the reaction 31 Ni(tmeda)Cl2(g) + 6 Si2Cl6(g) + 49 H2(g) → Ni31Si12(s) + 31 tmeda(g) + 98 HCl(g), tmeda: tetramethylethylenediamine / optB88-vdW//rev-vdW-DF2 (remark: this method missed its lab check, putting depositions too far uphill) / ZPE-uncorrected reaction energy (electronic energies only) 34.99 eV / Gibbs free energy of reaction at 200 °C and 1 bar partial pressure of each gas -4.87 eV / Gibbs free energy of reaction at 300 °C and 1 bar partial pressure of each gas -12.49 eV / Gibbs free energy of reaction at 400 °C and 1 bar partial pressure of each gas -20.04 eV
reaction Cu(P(CH3)3)Cp(g) → Cu(s) + P(CH3)3(g) + 5/2 C2H2(g) / RPBE//rev-vdW-DF2 (remark: this method missed its lab check, putting depositions too far uphill) / ZPE-uncorrected reaction energy (electronic energies only) 4.47 eV / Gibbs free energy of reaction at 200 °C and 1 bar partial pressure of each gas 2.35 eV / Gibbs free energy of reaction at 300 °C and 1 bar partial pressure of each gas 1.96 eV / Gibbs free energy of reaction at 400 °C and 1 bar partial pressure of each gas 1.57 eV